Computed values

When AgZr4Se8 [R-3m] is calculated with r2SCAN+rVV10, the shear elastic modulus is 18.9 GPa, the Young's modulus is 49.4 GPa, the Poisson coefficient is 0.30, the volumetric mass density is 5.56 g/cm3, the modulus of hydrostatic compression is 36.8 GPa and the universal anisotropy factor A_U is 4.6. When Al1 La2 Pd4 Sn3 [P-4m2, no. 115] is calculated with r2SCAN, the electronic density of states N(E_F) with SO coupling is 0.58 per eV per atom. We ran r2SCAN shifted to the HSE06 gap on O12 Te3 Tl2 V1 [R-3m, no. 166] and found that its n_o(589 nm) is 2.09 and its refractive index n_c at 589 nm is 2.28. We ran r2SCAN on La6RhGe2 [P-62m] and found that its Ge 4s PDOS per atom integrated over occupied states is 1.4, its Ge 4s-band center vs. E_F (occupied states) is -8.03 eV, its Ge 4p PDOS per atom integrated over occupied states is 2.9 and its Ge 4p-band center vs. E_F (occupied states) is -1.89 eV. We ran r2SCAN on Ag1 Cs2 F6 Ir1 [Fm-3m, no. 225] and found that its splitting of the top two valence bands is 0.00 eV. We ran r2SCAN shifted to the HSE06 gap on Ba3Sr9Al4O16F4 [P422] and found that its n_∞ is 1.77, its high-frequency dielectric constant ε_∞ is 3.15, its RI at 589 nm is 1.80, its long-wavelength birefringence is 0.015, its birefringence Δn at 589 nm is 0.017 and its Abbe value is 52. When Ce3CCl5 [C2/c] is calculated with r2SCAN+U, the density-of-states mass of conduction electrons is 14 m_e, the 300 K effective density of conduction-band states N_C is 1.4e+21 cm⁻³, the ΔE to next CB (same spin) is 0.00 eV, the energy of the opposite-spin conduction band minimum above the CBM is 0.53 eV, the valence band DOS mass is 18 m_e and the effective density of states for holes at room temperature is 1.9e+21 cm⁻³. We ran r2SCAN+U on As1 Mn2 O7 P1 [Cm, no. 8] and found that its elastic stiffness constant C44 is 65.9 GPa, its elastic stiffness constant C55 is 51.4 GPa, its elastic stiffness constant C66 is 35.5 GPa, its elastic stiffness constant C15 is 15.4 GPa, its elastic stiffness constant C25 is 21.8 GPa and its elastic stiffness constant C35 is 12.4 GPa. We ran r2SCAN on Se3 Zr2 [C2/c, no. 15] and found that its average interband ε₂ between 800 and 2500 nm is 14. When Co1 Cr1 Fe4 [P4/mmm, no. 123] is calculated with r2SCAN, the Cr 3d partial density of states at the Fermi level per eV per Cr atom is 1.34, the Fe 3d partial density of states at the Fermi level per eV per Fe atom is 0.50 and the Co 3d partial density of states at the Fermi level per eV per Co atom is 0.23. When Fe1 La4 Zn3 [P4/mmm, no. 123] is calculated with r2SCAN, the average Bader volume of La is 25.5 Å^3, the average Bader volume of Fe is 26.1 Å^3 and the average Bader volume of Zn is 26.9 Å^3. When Y2VO5 [P212121] is calculated with r2SCAN+U, the average Bader volume of Y is 12.4 Å^3, the average Bader volume of V is 7.3 Å^3 and the average Bader volume of O is 13.9 Å^3. We ran r2SCAN on In1 Si2 Sr2 [Cmmm, no. 65] and found that its main component V_zz of the EFG tensor at Sr is 2.14 ×10²¹ V/m², its Sr quadrupolar asymmetry parameter η_Q is 0.82, its Sr quadrupolar coupling constant C_Q (absolute value) is 15.8 MHz, its max. NQR freq. (Sr) is 2.48 MHz, its main component V_zz of the EFG tensor at In is -7.44 ×10²¹ V/m² and its In quadrupolar asymmetry parameter η_Q is 0.76. We ran r2SCAN on La3Cu6Ga5 [Immm] and found that its average Bader volume of La is 21.3 Å^3, its average Bader volume of Cu is 16.0 Å^3 and its average Bader volume of Ga is 18.7 Å^3. We ran r2SCAN on Cu1 Ga1 Mn1 [P6₃/mmc, no. 194] and found that its CIE 1976 lightness is 77, its CIELAB red-green coordinate a* is 1, its b* value is 0.00 and its CIE 1976 a,b chroma is 1. When As1 Ga1 Sn1 Sr2 [P2₁/m, no. 11] is calculated with r2SCAN+rVV10, the interband part of Im ε(ω) at a photon energy of 0.5 eV is 0.03, the interband part of Im ε(ω) at a photon energy of 0.75 eV is 3.7, the interband part of Im ε(ω) at a photon energy of 1 eV is 12, the interband part of Im ε(ω) at a photon energy of 1.25 eV is 15, the interband part of Im ε(ω) at a photon energy of 1.5 eV is 13 and the interband part of Im ε(ω) at a photon energy of 2 eV is 9.7.